Simulation summary

formula & case & method & closest bonding distance of adsorbate O to surface W [Å] \\
\hline
O$_3$ adsorbed at the bare WC(0001) surface terminated by W atoms & coverage 1.14 per nm², reacted: split into 3 × O (on W), 2 O-O bonds opened & vdW-DF2 & 2.08 \\